Simulation summary

According to r2SCAN meta-GGA, the (013) face of monoclinic yttrium oxytungstate has a surface energy σ of 0.9 J/m2.

According to r²SCAN+rVV10, the (10$\bar{1}$1) face of rhombohedral GaAlSbAs (space group R3m) has a surface energy σ of 0.9 J/m2.

At the r2SCAN meta-GGA level, the (0001) face of hexagonal NdB$_{3}$N$_{4}$ (space group P$\bar{6}$2c) (terminated at a different atomic plane) shows a surface energy σ of 1.4 J/m2.

According to r²SCAN+rVV10, the (102) face of orthorhombic Li$_{2}$Hg$_{3}$Cd$_{6}$GeTe$_{4}$Se$_{8}$ (space group P222) has a surface energy σ of 0.5 J/m2.

At the r2SCAN meta-GGA level, the (111) face of tetragonal ZrAu (space group P4mm) shows a surface energy σ of 1.5 J/m2.

According to r2SCAN meta-GGA, the (01$\bar{1}$2) face of rhombohedral Mn$_{9}$Pd$_{10}$Ge$_{8}$ (space group R3) has a surface energy σ of 1.2 J/m2.

At the r2SCAN meta-GGA level, the (111) face of monoclinic lead metaborate (space group P2$_{1}$/c) shows a surface energy σ of 0.5 J/m2.

At the r2SCAN meta-GGA level, the (103) face of tetragonal Ni$_{2}$CuZn$_{2}$Si (space group P4/mmm) (non-spin-polarized) shows a surface energy σ of 1.4 J/m2.

According to r2SCAN meta-GGA, the (01-13) surface of Mn4Ni5Al3 (space group P3m1) has a surface energy σ of 1.9 J/m2.

At the r2SCAN meta-GGA level, the (10-17) surface of Mg3Zn2O5 (space group R-3m) shows a surface energy σ of 1.3 J/m2.

According to r2SCAN meta-GGA, the (111) face of tetragonal Er$_{4}$WN$_{4}$ (space group P4/nmm) has a surface energy σ of 1.5 J/m2.

At the r2SCAN meta-GGA level, the (100) surface of Ca26GeS27 (space group Fm-3m) shows a surface energy σ of 0.5 J/m2.

At the r²SCAN+rVV10 level, the (001) surface of BaBe2As2 (space group I4/mmm) shows a surface energy σ of 0.8 J/m2.

At the r2SCAN meta-GGA level, the (101) surface of SrGe (space group P21/c) shows a surface energy σ of 0.6 J/m2.

According to r²SCAN+rVV10, the (101) face of tetragonal SrPb$_{2}$Bi (space group P4/mmm) (remark: perhaps lowered by a distortion) has a surface energy σ of 0.6 J/m2.

At the r2SCAN meta-GGA level, the (111) face of cubic Sc$_{2}$CoGa (space group Fm$\bar{3}$m) shows a surface energy σ of 1.7 J/m2.